First-principles data

We ran rev-vdW-DF2//r²SCAN+rVV10 on the removal of one surface atom as Ni(g) on initially bare Ni(111), after adsorbing 28.9 H per nm² (0.62 nm² cell) (remark: not checked against measurements; an upper bound; its electronic state is in doubt) and found that its E_rem, lowest value among the sites found, any ligands sourced from the surface is 5.67 eV.
We ran ωB97M(2)//PBE0-D3(BJ) on the gas-phase reaction Sn(OiPr)4 + H2S → Sn(OiPr)3(SH) + iPrOH (remark: not checked against measurements; the barrier from the reactants' complex may be much higher) and found that its apparent enthalpy barrier of the single step at 298 K, relative to infinitely separated reactants is 5.7 kJ mol⁻¹.
We ran transition-state theory on ωB97M-V//r²SCAN+rVV10 on dicarbonyl(methylcyclopentadienyl)(nitrosyl)molybdenum adsorbed on a full inhibitor layer of acetylacetone (enol) (bound by Hacac + NH2* → C5H7O2* + NH3; 3.4 per nm²), less one molecule per cell, on amorphous Si3N4 with 4.3 NH2 and 4.3 NH per nm² (1.16 nm² cell, gas at 10 Pa) (remark: not checked against measurements; one patch of a glass that a learned potential made; the slab has a lower form; with estimated vibrations) and found that its log10(equilibrium coverage) of the molecularly adsorbed species at 250 °C, as a fraction of sites and with reactions neglected is -5.8.
When gaseous SiH2(NHtBu) (name: (tert-butylamido)dihydridosilicon) is calculated with B2GP-PLYP-D3(BJ)//ωB97X-D3(BJ) (remark: not checked against measurements), the vertical ionisation energy (VIE) is 7.01 eV, the adiabatic IE is 6.12 eV, the vertical electron affinity EA_v is 0.21 eV, the adiabatic EA is 0.98 eV and the anion vertical detachment energy is 1.72 eV.